312 MAX phase C$_{2}$Hf$_{3}$Sn, B$_{i}^{0}$ defect, 36-atom supercell, elemental reference states | PET-MAD-S 1.6 (machine-learned potential) | formation energy E$_{f}$ 1.94 eV
Co$_{5}$Fe$_{2}$Ti [I4/mmm, tetragonal], Fe$_{Ti}^{0}$ defect, 32-atom supercell, elemental reference states | r2SCAN meta-GGA (remark: doubtful) | formation energy E$_{f}$ 0.24 eV
AlMn$_{8}$Ti$_{3}$ [P3m1, trigonal], V$_{Ti}^{0}$ defect (next to 1 Al, 12 Mn and 3 Ti), 36-atom supercell, elemental reference states | MS-B86bl (remark: doubtful: it includes the strain energy of another functional's geometry) | formation energy E$_{f}$ 4.24 eV
CGe$_{5}$Si$_{2}$ [Cmm2, orthorhombic], V$_{Ge}^{0}$ defect (site 3 of 3), 32-atom supercell, elemental reference states | HSE06 hybrid DFT (remark: doubtful: it includes the strain energy of another functional's geometry) | formation energy E$_{f}$ 2.16 eV
C$_{3}$Ge$_{2}$N$_{3}$Zr$_{8}$ [P$\bar{3}$m1, trigonal], C$_{N}^{0}$ defect (site 2 of 2), 48-atom supercell, elemental reference states | r2SCAN+SOC (remark: doubtful: it includes the strain energy of another functional's geometry) | formation energy E$_{f}$ 1.20 eV
As$_{4}$Rh$_{6}$Sc [P$\bar{6}$m2, hexagonal], V$_{As}^{0}$ defect (9-fold site), 33-atom supercell, elemental reference states | PET-OMAD-S (machine-learned potential) | formation energy E$_{f}$ 2.57 eV
Ca$_{2}$GaPt$_{4}$Sn$_{3}$ [P$\bar{4}$m2, tetragonal], H$_{i}^{0}$ defect, 30-atom supercell, elemental reference states | r2SCAN+SOC (remark: doubtful: it includes the strain energy of another functional's geometry) | formation energy E$_{f}$ 0.05 eV
Al$_{4}$CoNi$_{2}$Ti [P4/mmm, tetragonal], H$_{i}^{0}$ defect, 32-atom supercell, elemental reference states | r2SCAN meta-GGA | formation energy E$_{f}$ 0.17 eV
IMo$_{3}$Se$_{3}$ [R$\bar{3}$, rhombohedral], Mo$_{i}^{0}$ defect, 28-atom supercell, elemental reference states | GGA-PBEsol | formation energy E$_{f}$ 1.60 eV
AuNi$_{2}$Sc [P4/mmm, tetragonal], Au$_{Ni}^{0}$ defect, 32-atom supercell, elemental reference states | PET-OMat-S (machine-learned potential) | formation energy E$_{f}$ 0.23 eV
Au$_{4}$SbSr [F$\bar{4}$3m, cubic], Au$_{Sb}^{0}$ defect, 24-atom supercell, elemental reference states | r2SCAN+D4 (remark: doubtful: it includes the strain energy of another functional's geometry) | formation energy E$_{f}$ -0.23 eV
MgSe$_{7}$Zn$_{6}$ [R3m, rhombohedral], V$_{Se}^{0}$ defect (site 6 of 7), 42-atom supercell, elemental reference states | r2SCAN meta-GGA | formation energy E$_{f}$ 3.86 eV
Al2V2O7 [C2/c], neutral V vacancy, 44-atom cell, from the pure elements | HSE06 hybrid DFT (remark: doubtful: it includes the strain energy of another functional's geometry) | formation energy E$_{f}$ 7.86 eV
Pb$_{4}$S$_{2}$SeTe [P$\bar{1}$, triclinic], V$_{Pb}^{0}$ defect (next to 3 S and 3 Se), 32-atom supercell, elemental reference states | rev-vdW-DF2 (remark: doubtful: it includes the strain energy of another functional's geometry) | formation energy E$_{f}$ 2.45 eV
TiV4Cr [C2/m], neutral C interstitial, 24-atom cell, from the pure elements | r2SCAN meta-GGA | formation energy E$_{f}$ -1.63 eV
LaPdMnGe2 [I-4m2], neutral Pd-on-La antisite, 25-atom cell, from the pure elements | GGA-PBEsol | formation energy E$_{f}$ 3.58 eV
MgNi3B [Pm-3m], neutral B vacancy, 35-atom cell, from the pure elements | r2SCAN+rVV10 | formation energy E$_{f}$ -0.14 eV
CdCu$_{2}$Yb$_{5}$ [I4/mcm, tetragonal], Cd$_{Yb}^{0}$ defect (14-fold site), 32-atom supercell, elemental reference states | GGA-PBEsol | formation energy E$_{f}$ -0.07 eV
In3AsSb2 [P1], neutral As vacancy, 36-atom cell, from the pure elements | HSE06 hybrid DFT (remark: doubtful: it includes the strain energy of another functional's geometry) | formation energy E$_{f}$ 0.11 eV
Ge$_{2}$Mo$_{5}$Ti [P$\bar{4}$m2, tetragonal], V$_{Mo}^{0}$ defect (next to 2 Ti), 32-atom supercell, elemental reference states | HSE06 hybrid DFT (remark: doubtful: it includes the strain energy of another functional's geometry) | formation energy E$_{f}$ 2.51 eV
Ti2Pd9Ge [P4/mmm], neutral Ge-on-Ti antisite, 48-atom cell, from the pure elements | r2SCAN+D3(BJ) | formation energy E$_{f}$ 0.99 eV
BaBi$_{4}$Cl$_{2}$O$_{6}$ [I4/mmm, tetragonal], V$_{O}^{0}$ defect (next to 2 Bi), 26-atom supercell, elemental reference states | HSE06+D3(BJ) (remark: doubtful: it includes the strain energy of another functional's geometry) | formation energy E$_{f}$ 2.21 eV
ordered GaP$_{0.25}$As$_{0.75}$ [Pm, monoclinic], V$_{P}^{0}$ defect (site 1 of 2), 32-atom supercell, elemental reference states | DFT-LDA (remark: doubtful: it includes the strain energy of another functional's geometry) | formation energy E$_{f}$ 3.13 eV
Al$_{10}$CuIrW$_{4}$ [P4/mmm, tetragonal], Cu$_{W}^{0}$ defect (site 2 of 3), 32-atom supercell, elemental reference states | DFT-LDA (remark: doubtful: it includes the strain energy of another functional's geometry) | formation energy E$_{f}$ -0.26 eV